First-principles data

[transition-state theory on ωB97M-V//r2SCAN+rVV10] amorphous Si3N4 with 4.3 NH2 and 4.3 NH per nm², reaction [C2H3O2]* + Hf(OtBu)4 → OtBu* + [C2H3O2]Hf(OtBu)3 (Hf(OtBu)4 = tetrakis(tert-butoxo)hafnium) at a full inhibitor layer of acetic acid (bound by AcOH + NH2* → C2H3O2* + NH3; 4.3 per nm²), less one molecule per cell,, 1.16 nm² cell, gas at 10 Pa (remark: not checked against measurements; an unconfirmed saddle; crowded by its periodic images; its edge-sharing tetrahedra may be unusually reactive; one patch of a glass that a learned potential made; the slab has a lower form; with estimated vibrations): decadic logarithm of the rate coefficient in s⁻¹ for reaction out of the adsorbed state at 250 °C = -17.7
[HSE06 on r2SCAN+rVV10 geometries] rock salt-type AlN:Mg,Hf (8.33% Mg, 8.33% Hf, relative to all cations), stress-free, one quasi-random Al40Mg4Hf4N48 cell (remark: not checked against measurements): ΔE_VBM with respect to the wurtzite phase (aligned at anion sites) = 0.50 eV, lowest unoccupied level relative to that of the wurtzite phase, aligned at the anions = -0.04 eV
[B3LYP-D4/C-PCM with no outer waters] aqueous [Sr(C3H2O4)(H2O)6], square antiprismatic, singlet, ligand bound by 2 carboxyl O; ligand, in any protonation state: malonate: smallest bond length r(Sr–O) to a ligand carboxyl group = 2.588 angstrom, longest Sr–O coordination bond length to a carboxyl donor atom = 2.596 angstrom, shortest Sr–OH2 bond length = 2.601 angstrom, greatest strontium–oxygen bond length to an aqua ligand = 2.671 angstrom
[r2SCAN molecular dynamics] graphite(0001), one impact of a neutral 5 eV Ar atom, incident at 45° from the normal, on a line that passes 1.42 Å from C at the top and 0.43 Å from C at the top, slab at 0 K (remark: the total energy wasn't well conserved; one trajectory, not a mean): final kinetic energy Ek of the atoms left behind after a 231 fs simulation = 1.45 eV, ΔE_pot at end of run (231 fs) = 0.45 eV, energy dissipated by the damping representing the surrounding solid by the end of the 231 fs run = 0.53 eV
[HISS + transition-state theory with r2SCAN prefactors] interstitial H in amorphous In2O3, 180-atom sample no. 2 (remark: a learned potential made the glass; the activation energy is too high, to judge by measurements): activation energy Ea for diffusion of the defect with charge +1 between 100 and 400 °C = 1.24 eV, log10 of the frequency factor D0 for diffusion in cm²/s, charge +1, 100–400 °C = -1.8
[r2SCAN-D4//ωB97X-D3(BJ)] appearance of Cl⁺ from gaseous WCl₅(C₂H₄) under electron impact (co-products: WCl₄(C₂H₄) + 2 e⁻) (remark: not checked against measurements; a ground state's spin is unsure): thermochemical threshold at 0 K = 15.59 eV
[r2SCAN+rVV10] AlMe3 adsorbed on fluorinated monoclinic HfO2(001), with 7.6 bridging F per nm², coverage 0.95 per nm², intact (remark: one of several forms of this termination; the surface is metastable, as it has a lower form): min. d(C–Hf), adsorbate C to surface Hf = 2.45 angstrom, min. d(Al–O), adsorbate Al to surface O = 1.85 angstrom, largest change in Al–C bond distance upon adsorption = 0.165 angstrom, largest change in C–H bond distance upon adsorption = 0.010 angstrom
[r2SCAN on r2SCAN+rVV10 geometries] B-for-Al and O-for-N co-substitution pair at the (112̄0) 180° domain wall of wurtzite-structure AlN, the armchair inversion boundary, charge +1, defect at (0.333, 0.667, 0) and (-0.333, 0.333, 0) of the non-polar parent's cell, one defect per 107 Å² of wall, wall moving held flat (remark: not checked against measurements): domain-wall propagation barrier in the absence of the defect, at equal wall area = 2.048 eV